r2SCAN gives AlCoW6Ta2 in P4/mmm, tetragonal (remark: the magnetic order is undecided) a maximum local moment m_max of 1.67 Bohr magnetons, a saturation magnetization of 0.17 T, an abs(P(E_F)) of 2 % and an energy advantage of parallel spin alignment over the best alternative arrangement of 3 meV per magnetic atom.

r2SCAN predicts that Ca2DyTaO6 in Pc has an atomic volume of 13 A^3/atom.

r2SCAN predicts that TiHf2O6 in Pbca, orthorhombic has a calculated electronic band gap of 3.0 eV.

RPA, on RPBE's structures predicts that a (001)-oriented surface of AlPdMg in Pnma, orthorhombic (sites: 2) has an adsorption energy ΔE_ads of H at the random-phase approximation (RPA) level of -0.27 eV, a CO adsorption energy (RPA) of -0.44 eV and an E_ads(H) − E_ads(CO) (RPA) of 0.17 eV.

r2SCAN predicts that a neutral N vacancy in GaZn3Mo6N2 in R32, rhombohedral (N-rich) has a ΔE_f of 1.3 eV.

r2SCAN gives HoPdSb in F-43m an incompressibility of 99 GPa.

r2SCAN+rVV10 gives ThZnSbN in P4/nmm an incompressibility of 79 GPa.

r2SCAN+rVV10 gives AlInSiTe4 in I222, orthorhombic an incompressibility of 20 GPa.

r2SCAN+rVV10 predicts that MgSrSbF in R-3m, rhombohedral has a shear modulus G of 25 GPa and a Young's modulus of elasticity of 64 GPa.

PBEsol predicts that Ga3NiYCa2 in Imm2, orthorhombic has a net spin moment of 0.0 μB per atom.

BEEF-vdW gives Pt5Cd3 in P4/mmm an atomic volume of 17 A^3/atom.

r2SCAN gives PtGeSi in F-43m a net spin moment of 0.0 μB per atom.